{"formula": "monoclinic Cs3Ti8O16", "sg": "C2/m", "xc": "r2SCAN", "remark": "the magnetic order is undecided", "magnetic moment [μB per atom]": 0.0}
{"formula": "(001) monoclinic Cu3HfTa3O12 surface", "sg": "P2/c", "xc": "r2SCAN", "surface energy [J/m²]": 1.1}
{"formula": "tetragonal TaMo2Ga", "sg": "P4/nmm", "xc": "PBEsol", "density [g/cm³]": 11.70, "energy above competing phases [meV/atom]": 146, "states at Fermi level [per eV per atom]": 1.05}
{"formula": "orthorhombic CaPd2As2", "sg": "Pccn", "xc": "r2SCAN", "formation energy [eV per atom]": -0.8}
{"formula": "trigonal HgGaIO6", "sg": "P-31c", "xc": "r²SCAN+rVV10", "magnetic moment [μB per atom]": 0.0}
{"formula": "cubic BaGe2", "sg": "P4_332", "xc": "HSE06", "calculated least direct gap [eV]": 0.55, "calculated band gap with spin-orbit coupling [eV]": 0.44, "experiment": "BaGe2 (orthorhombic, Pnma): band gap 1.0 eV"}
{"formula": "tetragonal RuIr2Ga4Sn", "sg": "P-4n2", "xc": "r2SCAN", "magnetic moment [μB per atom]": 0.0}
{"formula": "CaLuSi2", "sg": "P21/m", "case": "(10-2) surface", "xc": "r2SCAN", "work function [eV]": 3.5}
{"formula": "hexagonal MgWN2", "sg": "P6_3/mmc", "case": "H_{i} center", "xc": "the study of a defect (r²SCAN, against HSE06's band edges, with one trapped carrier's self-interaction removed)", "defect's formation energy in mid-gap, under the growth that favours it [eV]": 3.54}
{"formula": "NaSrSb", "sg": "P-62m", "xc": "r2SCAN", "volume [Å³ per atom]": 32}
{"formula": "(201) orthorhombic PtAlSi surface", "sg": "Cmce", "xc": "r2SCAN", "work function [eV]": 4.8}
{"formula": "Zr2B2C", "sg": "R-3m", "xc": "r2SCAN", "shear modulus [GPa]": 204, "Young's modulus [GPa]": 474}
{"formula": "Ta3In2C2", "sg": "R-3m", "xc": "r2SCAN", "density [g/cm³]": 12.26, "cohesive energy [eV/atom]": 6.72, "states at Fermi level [per eV per atom]": 0.297}
{"formula": "monoclinic CuTaO3", "sg": "C2/m", "xc": "r²SCAN+U+rVV10", "formation energy [eV per atom]": -2.3}
{"formula": "cubic TiV2W", "sg": "Fm-3m", "case": "face: (1 0 0)", "xc": "r2SCAN", "mean surface energy of the equilibrium shape [J/m²]": 2.56, "flatness of the equilibrium shape": 1, "elongation of the equilibrium shape": 1, "sphericity of the equilibrium shape": 0.98, "formation energy of a 5 nm particle [eV per atom]": 0.270, "share of the equilibrium shape on {100} [%]": 5}
{"formula": "Cs6TaO4", "sg": "C2221", "xc": "HSE06", "calculated band gap [eV]": 0.0}
{"formula": "trigonal Cu18MnIn9Ga7HfO36", "sg": "P3m1", "xc": "r2SCAN", "shear modulus [GPa]": 44, "Young's modulus [GPa]": 120}
{"formula": "TiMo2In2C2", "sg": "P3m1", "xc": "r2SCAN", "formation energy [eV per atom]": -0.2}
{"formula": "NaZr6Ta3Nb6N12S6", "sg": "P-62m", "xc": "r2SCAN", "formation energy [eV per atom]": -1.5}
{"formula": "(001) orthorhombic CeZnZr3N6 surface", "sg": "Cmc2_1", "xc": "r2SCAN", "remark": "may be polar", "surface energy [J/m²]": 1.3}
{"formula": "(510) monoclinic NiFeTh3N5 surface", "sg": "C2/m", "xc": "r²SCAN+rVV10", "work function [eV]": 3.4}
{"formula": "trigonal Zn3TeSe2", "sg": "P3m1", "xc": "r2SCAN", "bulk modulus [GPa]": 58}
{"formula": "AcCuSb2", "sg": "P4/nmm", "xc": "r²SCAN+rVV10", "magnetic moment [μB per atom]": 0.0}
{"formula": "triclinic AgVO4", "sg": "P-1", "xc": "r²SCAN+U", "shear modulus [GPa]": 51, "Young's modulus [GPa]": 132}